DFT (r2SCAN) run on hcp thallium finished: magnetic moment = 0.00 μB per atom
DFT (r2SCAN) run on Zn5Sn3P6Te2 (I-43m) finished: magnetic moment = 0.00 μB per atom
DFT (r2SCAN) run on MnTi2O6 (Pbcn) finished: shear modulus = 110 GPa, Young's modulus = 285 GPa
DFT (r2SCAN) run on CdSeS (Pca21) finished: theoretical electronic band gap = 1.25 eV
DFT (r2SCAN) run on Sc2CO (I41/amd) finished: formation energy from the elements = -2.13 eV/atom
DFT (r2SCAN) run on SrMgB2O5 (P21/c) finished: crystal density = 3.66 g/cm^3, ΔE vs. competing phases = 3 meV atom⁻¹, cohesive energy = 6.27 eV/atom
DFT (r2SCAN) run on Sc2HfTiIr4 (I4/mmm) finished: formation energy from the elements = -1.00 eV/atom
derived from HSE06, and from the study of self-trapping (r²SCAN, with the carrier's self-interaction removed), with any spin-orbit correction run on Ca3TeO6 (P-31c) finished: theoretical self-trapped electron level above the VBM (any SOC correction included in the gap) = 3.02 eV